Simulation summary

| formula | space group | method | result |
|---|---|---|---|
| tetragonal CaAs$_{4}$ | P4$_{1}$2$_{1}$2 | r2SCAN+rVV10 | As 4s electron count per atom (filled states) 1.7; centre of gravity of the occupied As 4s states with respect to the top of the valence band -10.25 eV; As 4p electron count per atom (filled states) 3.6; centre of gravity of the occupied As 4p states with respect to the top of the valence band -2.43 eV |
| monoclinic C$_{10}$H$_{22}$Cl$_{2}$CuN$_{2}$ | C2 | r2SCAN+rVV10 | C 2p electron count per atom (filled states) 3.0; centre of gravity of the occupied C 2p states with respect to the top of the valence band -5.33 eV; Cl 3p electron count per atom (filled states) 5.6; centre of gravity of the occupied Cl 3p states with respect to the top of the valence band -1.93 eV |